r2SCAN shifted to the HSE06 gap run on Rb2Se2O7 (C2/c) finished: direct absorption edge (α = 1 μm⁻¹) = 5.96 eV, theoretical onset energy in excess of the band gap Eg = 0.59 eV, direct absorption edge (α = 10 μm⁻¹) = 6.46 eV, α_direct at λ = 589 nm = 0.00 per μm, ideal solar cell efficiency for a 0.5 μm thick absorber with direct absorption only = 0.0 %
DFT-HSE06 run on Sc4TeSe (P21/m) finished: maximum absolute site-projected moment within Sc spheres = 0.37 μ_B